DFT results

Task: estimate the r²SCAN+rVV10 result for (tert-butyl)(dimethylamino)dimethylsilane adsorbed on amorphous HfO₂ surface bearing 6.7 OH groups per nm² (supercell area of 1.19 nm²) (remark: one patch of a glass that a learned potential made).
Answer: change in the cell's dipole moment on adsorption (positive if its positive end points outward) 0.25 e Å, zero-point correction to the adsorption energy 0.08 eV and harmonic entropy of adsorption (250 °C, 1 bar) -216 J/(mol K)

Q: What does r²SCAN+rVV10 give for NH3 adsorbed on a full inhibitor layer of bis(dimethylamino)dimethylsilane (bound by SiMe2(NMe2)2 + H* → SiC4H12N* + C2H7N; 2.1 per nm²) on amorphous SiO2 with 4.1 OH per nm² (1.45 nm² cell) (remark: one patch of a glass that a learned potential made; the slab has a lower form)?
A: The change in the cell's dipole moment on adsorption (positive if its positive end points outward) is 0.05 e Å, the zero-point correction to the adsorption energy is 0.07 eV and the harmonic entropy of adsorption (250 °C, 1 bar) is -133 J/(mol K).

Task: estimate the r²SCAN+rVV10 result for iodoethane adsorbed on a-Si₃N₄ with 4.3 NH₂/nm² and 4.3 NH/nm² (supercell area of 1.16 nm²) (remark: one patch of a glass that a learned potential made; the slab has a lower form).
Answer: change in the cell's dipole moment on adsorption (positive if its positive end points outward) -0.37 e Å, zero-point correction to the adsorption energy 0.02 eV and harmonic entropy of adsorption (250 °C, 1 bar) -160 J/(mol K)

Task: estimate the r²SCAN+rVV10 result for H2 adsorbed on bare TiN(100) (1.16 nm² cell).
Answer: change in the cell's dipole moment on adsorption (positive if its positive end points outward) 0.06 e Å, change in work function on adsorption -0.11 eV, zero-point correction to the adsorption energy 0.10 eV and harmonic entropy of adsorption (250 °C, 1 bar) -97 J/(mol K)